First-principles data

1. the gas-phase dissociative ionization e⁻ + BH3(AsH3) → BH3⁺ + AsH3 + 2 e⁻: ωB97M-V//ωB97X-D3(BJ) (remark: not checked against measurements) thermochemical threshold energy at 0 K 12.48 eV
2. orthorhombic CdPdCa (space group Pnma), r²SCAN geometry, b < a < c setting: LAK + Boltzmann transport with a constant mean free path (remark: the same calculation in r2SCAN missed its lab check; a component's sign depends on the scattering that is assumed) ordinary weak-field Hall coefficient at 295 K (negative if electron-like) (field along a) -0.938 ×10⁻¹⁰ m³/C, ordinary weak-field Hall coefficient at 295 K (negative if electron-like) (field along b) -2.62 ×10⁻¹⁰ m³/C, ordinary weak-field Hall coefficient at 295 K (negative if electron-like) (field along c) -1.48 ×10⁻¹⁰ m³/C, ordinary weak-field Hall coefficient at 295 K (negative if electron-like) (averaged over directions) -1.68 ×10⁻¹⁰ m³/C
3. one oxygen atom introduced into the amorphous WSi$_{2}$ structure, in one cell, at the most stable site, with nearby atoms Si 1.68, Si 1.71, W 2.28 Å away: DFT-r2SCAN (remark: a learned potential made the glass) vibrational frequency of O in the fixed host (lowest of three modes) 251 cm⁻¹, vibrational frequency of O in the fixed host (middle of three modes) 413 cm⁻¹, vibrational frequency of O in the fixed host (highest of three modes) 767 cm⁻¹
4. m-hafnium(IV) oxide, W in an interstitial position (W$_{i}$): DFT-r2SCAN (remark: this charge state isn't settled) Bader charge of the W atom (defect charge +4) 2.32 e
5. the Σ3 (111)[1-10] symmetric tilt grain boundary in fluorite CoSi2: DFT-r2SCAN (remark: may include another fault beside the boundary; a lower structure may exist) radius of the largest interstitial hole, to the nearest nucleus 2.29 Å
6. cubic iridium (Ir) (space group Fm-3m), randomly distributed Si_Ir substitutional defects, concentration of 5.8 per 100 host sites: r2SCAN on PBEsol geometries rough share of the projected density of states at the Fermi level (on Ir) 100 %, rough share of the projected density of states at the Fermi level (on Si) 0.0 %
7. rutile germanium(IV) oxide: DFT-r2SCAN distance from O to Ge (the 2 nearest Ge) 1.89 Å, stretching force constant between O and Ge (the 2 nearest Ge) 8.7 eV/Å², distance from O to Ge (the 3rd nearest Ge) 1.91 Å, stretching force constant between O and Ge (the 3rd nearest Ge) 6.1 eV/Å²
8. boron-doped Al$_{0.67}$Sc$_{0.33}$N, hexagonal BN-like polymorph with planarity enforced, 4.17% cation-site doping, zero pressure, one Al$_{30}$Sc$_{16}$B$_{2}$N$_{48}$ SQS: HSE06 on r2SCAN+rVV10 geometries (remark: not checked against measurements) energy relative to the wurtzite phase 111.2 meV per formula unit
9. COH* → OH* + C* on Al/Sc-terminated Al$_{3}$Sc(111): rev-vdW-DF2 (remark: this method missed its lab check; no saddle, as the path falls straight to the products) energy of the proposed path's top above the adsorbed reactant 0.47 eV
10. beta-trisilicon tetranitride, Ca-on-Si substitution (Ca$_{Si}$): r2SCAN with HSE06 band edges (remark: the host's gap may be too narrow) transition level above valence band (0/-1) 1.23 eV, transition level below conduction band (0/-1) 4.54 eV, transition level above valence band (-1/-2) 2.21 eV, transition level below conduction band (-1/-2) 3.56 eV
11. bare Cu(111), methoxo(methyl)bis(methylcyclopentadienyl)hafnium adsorbed on a full inhibitor layer of butylphosphonic acid (bound by BuPO3H2 → PC4H10O3* + ½ H2; 5.4 per nm²), 1.48 nm² cell, gas at 10 Pa: transition-state theory on optB88-vdW//r2SCAN+rVV10 (remark: not checked against measurements; with estimated vibrations) log10 of the equilibrium fractional coverage by the intact molecule, ignoring reactions (250 °C) -8.4
12. 3C-carborundum, Ti-on-C substitution (Ti$_{C}$), defect charge +2, off-center Ti resembling an interstitial next to a vacancy, scattering by free carriers excluded, 1e20 defects per cm³, at 300 K within the RTA: HSE06 (partly with r2SCAN force constants) + T-matrix and Boltzmann transport (remark: the same calculation in r2SCAN missed its lab check on dopants that give free carriers; the defect's scattering is probably a little low; may not be converged in the phonon mesh; from a small supercell, whose images affect the defect strongly) phonon frequency (below which 50% of the heat is carried) 1.9 THz, phonon mean free path (below which 50% of the heat is carried) 3700 nm
13. H$_{3}$O⁺-assisted cleavage of the In–N bond by HF in water for the In(OH)F(H$_{2}$O)-NHIn(OH)$_{2}$(H$_{2}$O) cluster model of InN, extra explicit H2O: 3, etchant: 1 mol/L, preassociated, pathway: metal binds incoming ligand first: LC-ωPBE-D3(BJ)/SMD//B3LYP-D4 (remark: this method missed its lab check; includes the metal's uptake of water; the metal may hold too few waters; forms with a further bridge, which can be much lower, were left out) Gibbs energy of the reactant complex relative to the separated reactants (25 °C) -95.1 kJ/mol, Gibbs energy of the first transition state relative to the separated reactants (In-F forms, 25 °C) -85.6 kJ/mol, Gibbs energy of the intermediate relative to the separated reactants (with the bond whole and a new group other than water on the metal, 25 °C) -116.4 kJ/mol, Gibbs energy of the second transition state relative to the separated reactants (In-N breaks and H transfer, 25 °C) -33.5 kJ/mol, Gibbs energy of the product complex relative to the separated reactants (25 °C) -121.3 kJ/mol
14. the gas-phase ion-pair formation e⁻ + ZrHCl3 → ZrCl3⁺ + H⁻ + e⁻: B2GP-PLYP-D3(BJ)//ωB97X-D3(BJ) (remark: not checked against measurements) thermochemical threshold energy at 0 K 10.18 eV
15. H$_{2}$O adsorbed at the bare (100) face of cubic TaN, distorted, molecularly adsorbed at 0.65 per nm²: vdW-DF2 (remark: the thin slab distorts; the surface is metastable, as it has a lower form; at best metastable, as a reacted form is lower in r2SCAN+rVV10) shortest bond from adsorbate O to surface Ta 2.32 Å
16. amorphous Al$_{2}$O$_{3}$ on an amorphous In$_{3}$GaZn$_{2}$O$_{8}$ substrate, O atom (bonded to 1 H at 0.98 Å, 1 Zn at 1.97 Å and 1 In at 2.14 Å; bonded to the added H; 1.7 Å into the amorphous In3GaZn2O8 from the interface) at an O vacancy with added 2 H (charge +2; 2.0 Å into the amorphous In3GaZn2O8 from the interface) in a stack: HSE06 ΔSCF (remark: atoms' shifts narrowly missed their lab check; one small model of the interface; includes a wider rearrangement of the stack; the passivant doesn't stay bonded at the defect) core-level O 1s binding-energy shift (relative to the same atom without the defect) 1.90 eV
17. isolated Al⁰–S⁰ atom pair, lowest state found, E(AB) − E(A) − E(B): scalar-relativistic Hartree-Fock (remark: not checked against measurements) interaction energy (0.4 Å apart) 1025.3 eV, interaction energy (0.45 Å apart) 776.8 eV, interaction energy (0.5 Å apart) 572.3 eV, interaction energy (0.6 Å apart) 323.9 eV, interaction energy (0.7 Å apart) 196.0 eV, interaction energy (0.8 Å apart) 125.8 eV
18. hydrogen interstitial (H_i) in amorphous In-Ga oxide with In:Ga = 3:1, sample #4 (180 atoms), Fermi level at the CBM, relative to ½H$_{2}$: DFT-r2SCAN (remark: a learned potential made the glass; the activation energy is too high, to judge by measurements) lowest formation energy plus long-range migration barrier (charge +1) -0.14 eV
19. gas-phase dissociative electron attachment e⁻ + AlMe2(Me-amd) → AlMe(Me-amd)⁻ + CH3, Me-amd: N,N'-dimethylacetamidinato: B2GP-PLYP-D3(BJ)//ωB97X-D3(BJ) (remark: not checked against measurements) thermochemical threshold energy at 0 K 3.29 eV
20. Cl incorporated on an interfacial Al lattice site in a commensurate NiAl(110)/Ru(0001) heterostructure, area per solute 0.93 nm², surface cell ratio 8:15, relative rotation 30°, residual Ru strain -0.2% / -2.2%: DFT-PBEsol (remark: the same calculation in r2SCAN missed its lab check; an idealized interface, with no sites tried inside the Ru; the conductor would break within itself first) Rice-Wang change in the work of separation per solute atom (negative if embrittling) (solute on the Ru fracture surface) -2.94 eV
21. single potassium atom on free-standing graphene with a four-atom vacancy centred on one C with its three neighbours, its 6 edge atoms each bonded to one H, transition-state structure for through-plane migration across the sheet: r2SCAN+rVV10 distance from the sheet's mid-plane 0.93 Å, Bader charge of K 0.83 e, Hirshfeld moment of K 0.01 μB, net spin moment 1 μB, shortest K-H distance 2.17 Å, shortest K-C distance 2.78 Å
22. CsCl-type IrAl(110) / about 10 Å of melt-quenched TaN / CsCl-type IrAl(110) junction, ground state among 3 small samples only, first-named layer at the bottom, close-packed rows parallel across the stack: RPBE (remark: the same calculation in r2SCAN missed its lab check; a learned potential made the glass) rigid work of separation (at the weakest rigid cut) 3.51 J/m², relaxed work of separation (at the weakest rigid cut) 3.06 J/m², rigid work of separation (between the lower IrAl and the TaN) 4.25 J/m², rigid work of separation (between the TaN and the upper IrAl) 3.95 J/m²
23. free-standing ZrO$_{2}$ slab (parent phase: monoclinic P21/c, orientation: (-111), cation layers: 5), each surface carrying 3 added H$_{2}$O per 44 Å²: one-shot HSE06 on r2SCAN+rVV10 orbitals and geometries (remark: not checked against measurements; sensitive to the arrangement of H; the k-mesh can miss a band edge) electron affinity (from the bulk band edge, mean of both faces) 1.63 eV
24. near-interfacial V_Si center in a Si$_{3}$N$_{4}$-on-Si(001) stack, 1.1 Å deep in the Si from interface 2, site with 2 N and 2 Si bonds: DFT-HSE06 (remark: one site in one model; this method missed its lab check) isotropic Si-29 hyperfine coupling of the atom with the most spin (charge state -1) -419.2 MHz
25. wurtzite-type Zn$_{0.67}$Mg$_{0.33}$O containing Al at 12.5% of cation sites and charge-balancing cation vacancies at 6.25% of cation sites, zero pressure, one Zn$_{23}$Mg$_{16}$Al$_{6}$O$_{48}$ SQS: r2SCAN+rVV10 (remark: not checked against measurements) electromechanical coupling kt² 18.5 %
26. hydrogenated a-Si containing 10 atomic percent hydrogen (represented by H$_{12}$Si$_{108}$), reaction Si-Si + H2O → Si-OH + H-Si of one molecule with one Si-Si bond, at one 2.34 Å bond picked as typical, with the attacked Si bonded to 4 Si, and the leaving Si to 4 Si at angles of 106°, 106° and 109° to the bond, in the product: r2SCAN+rVV10 (remark: a learned potential made the glass; other bonds change too) Bader charge of the attacked Si 0.90 e, Bader charge of the leaving Si 0.17 e, Bader charge of the molecule's O -1.48 e, Bader charge of the transferred H -0.73 e
27. the gas-phase reaction TeCl(SH) → TeCl + SH: r2SCAN-D4//PBE0-D3(BJ) (remark: not checked against measurements; spin-orbit coupling is treated only roughly) bond dissociation enthalpy at 298 K 221.0 kJ/mol
28. zinc- and tantalum-codoped wurtzite AlN, with 33.3% and 16.7% of cation sites occupied, respectively, zero external stress, random alloy modelled by one Al$_{24}$Zn$_{16}$Ta$_{8}$N$_{48}$ SQS, no domain walls: DFT (LDA) (remark: the same calculation in r2SCAN+rVV10 missed its lab check; linear only in small strains) piezoelectric constant d33 19.0 pm/V, piezoelectric constant d31 -6.5 pm/V, piezoelectric constant d15 -3.3 pm/V, piezoelectric constant d33,f of a clamped film (along c) 11.52 pm/V
29. gaseous CF3CHFCF3, name: 1,1,1,2,3,3,3-heptafluoropropane: ωB97M-V//ωB97X-D3(BJ) C 2p share of the extra electron's orbital in the much stretched anion 57 %, F 2p share of the extra electron's orbital in the much stretched anion 36 %, root-mean-square radius of the extra electron's orbital in the much stretched anion 1.6 Å
30. α-quartz SiO2 (space group P3221), As on Si's site next to F on O's site, in its lowest form at each charge: DD-r2SCAN (remark: not checked against measurements) relaxation volume (charge -2, Fermi level at the valence band top) 11.2 Å³, relaxation volume (charge -2, Fermi level at the conduction band bottom) -30.2 Å³, slope of the formation energy with tensile biaxial strain in the (001) plane (charge -2, Fermi level at the valence band top) -86 meV/%, slope of the formation energy with tensile strain under uniaxial stress along [100] (charge -2, Fermi level at the valence band top, minimum over orientations) -73 meV/%, slope of the formation energy with tensile strain under uniaxial stress along [100] (charge -2, Fermi level at the valence band top, maximum over orientations) 6 meV/%
31. Ti-substituted Pca2₁ ZrO$_{2}$, 9.38% of cation sites, zero stress, single Zr$_{29}$Ti$_{3}$O$_{64}$ SQS, single domain, axis 1 ∥ long axis, axis 3 ∥ P (fluorite reference): DFT-PBEsol (remark: not checked against measurements) elastic constant C44 73 GPa, elastic constant C55 66 GPa, elastic constant C66 109 GPa
32. cubic elemental rhodium (Rh) (space group Fm-3m), Nb solute–vacancy exchange jump into a neighboring Rh site, migration path of 2.69 Å, initial-to-final site vector (0, 0.5, 0.5) in crystal coordinates: DFT-r2SCAN (remark: not checked against measurements) energy barrier 1.56 eV